Computed values

compound, space group, system, theory, result
α-Al2O3, R-3c, "C_{Al}–Mg_{Al} pair, charge +2, spin 1, about C1 symmetry, nucleus: Mg with 6 O at 1.94 to 2.25 Å, part of the defect, 1.97 Å from the atom with the most spin", DD-PBE0 on HSE06 geometries, Voronoi spin population of the atom -0.002 electrons
Ba-doped antipolar orthorhombic Pbca ZrO2 with 6.25% Ba on the cation sites and 3.12% charge-compensating O vacancies on the O sites, -, "-2% biaxial strain relative to the polar phase's (111) plane, lowest-energy orientation for this phase, one Zr30Ba2O62 SQS cell", r2SCAN+rVV10, Bader charge of Ba (average) 1.54 e; Bader charge of Zr (average) 2.67 e; Bader charge of O (average) -1.34 e